First-principles data

compound & space group & system & functional & remark & result \\
\hline
InN & P63mc & I2 stacking fault on (0001), with 2×10²⁰ free holes per cm³ & PBEsol on r2SCAN geometries & not checked against measurements & planar fault energy 67.8 mJ/m² \\
Mg & P6$_3$/mmc, No. 194 & (10$\bar{1}$2) coherent twin boundary & DFT (r2SCAN) & not checked against measurements & planar fault energy 146 mJ/m² \\
SiC & F$\bar{4}$3m, No. 216 & intrinsic-type stacking fault on the (111) plane, under 2% tensile biaxial strain in the plane & PBEsol on r2SCAN geometries & not checked against measurements & planar fault energy 20.3 mJ/m² \\
CdTe & F$\bar{4}$3m, No. 216 & (111) extrinsic stacking fault & DFT (r2SCAN) & not checked against measurements & planar fault energy 9.2 mJ/m²; unrelaxed fault energy 9.4 mJ/m² \\
ZnO & P63mc & I1 stacking fault on (0001), with 2×10²⁰ free electrons per cm³ & LDA on r2SCAN geometries & not checked against measurements & planar fault energy 24.5 mJ/m² \\
(111) intrinsic SF in a zincblende Ga$_{0.25}$In$_{0.75}$As mixed crystal with randomly distributed alloy atoms & - & without segregation & PBEsol on r2SCAN geometries & the same calculation in r2SCAN missed its lab check & fault energy γ 32.8 mJ/m² \\
Ir & Fm$\bar{3}$m, No. 225 & intrinsic-type stacking fault on the (111) plane, under 2% compressive biaxial strain in the plane & RPBE on r2SCAN geometries & not checked against measurements & planar fault energy 369 mJ/m² \\
InSb & F$\bar{4}$3m, No. 216 & intrinsic-type stacking fault on the (111) plane, under 2% compressive biaxial strain in the plane & LDA on r2SCAN geometries & not checked against measurements & planar fault energy 30.1 mJ/m² \\
I2 stacking fault on (0001) in a random wurtzite Al0.917Sc0.083N alloy & - & without segregation & PBEsol on r2SCAN geometries & the same calculation in r2SCAN missed its lab check & fault energy γ 256 mJ/m² \\
ZnTe & F$\bar{4}$3m, No. 216 & (111) extrinsic stacking fault & PBEsol on r2SCAN geometries & not checked against measurements & planar fault energy 21.0 mJ/m² \\
HfC & Fm-3m & coherent twin boundary through the anions on (111) & DFT (r2SCAN) & not checked against measurements & planar fault energy 1859 mJ/m² \\
InAs & F$\bar{4}$3m, No. 216 & (110) APB, after sliding sideways from the ideal structure, under 2% compressive biaxial strain in the plane & PBEsol on r2SCAN geometries & not checked against measurements & planar fault energy 388 mJ/m² \\
GaSb & F$\bar{4}$3m, No. 216 & (110) APB & PBEsol on r2SCAN geometries & not checked against measurements & planar fault energy 172 mJ/m² \\
AlN & P6$_3$mc, No. 186 & IDB* inversion domain boundary on (10$\bar{1}$0) & HSE06 on r2SCAN geometries & not checked against measurements & planar fault energy 242 mJ/m² \\
Zn & P6$_3$/mmc, No. 194 & cubic stacking band of 4 layers on (0001), both faces together & PBEsol on r2SCAN geometries & not checked against measurements & planar fault energy 246 mJ/m² \\
GaAs & P63mc & inclusion of four cubically stacked layers on (0001), both faces together & LDA on r2SCAN geometries & not checked against measurements & planar fault energy -109 mJ/m² \\